[r2SCAN meta-GGA] Nb2N (P-31m), O migration by the interstitial mechanism, at the highest saddle for diffusion in three dimensions, O next to 4 Nb and 3 N: minimum O-Nb distance = 1.99 Å, minimum O-N distance = 2.39 Å, distance from O to the nearest ideal Nb lattice site = 1.77 Å, jump length of O = 1.81 Å